First-principles data

delafossite CuGaO2, (10-10)-plane biaxial strain: +1%; HSE06; unit-cell edge length c 17.31 angstrom; volumetric mass density 6.169 g/cm3; mean distance to the closest neighbouring atom 1.900 angstrom; minimum distance from Ga to its nearest neighbors 1.985 angstrom; longest Ga–X distance (X = first-shell neighbor) 2.005 angstrom; ε_⊥ (normal to the (10-10) plane) -0.721 % [experimental value: unstrained CuGaO2 (R-3m): density 6.034 g/cm³ (X-ray); unstrained CuGaO2 (delafossite, R-3m): a = 2.977, c = 17.171 Å]
Ti2RuZn (space group P4/mmm), +2% uniaxial strain along [001]; PET-OMAD-S (machine-learned potential); atomic volume 15 A^3/atom
tetragonal BiI2O2Sc (space group P4mm, no. 99); r²SCAN+D3(BJ); E_f -2.0 eV/atom
rhombohedral Pb4S4SeSn (space group R3m, no. 160); HSE06; atomic volume 27 A^3/atom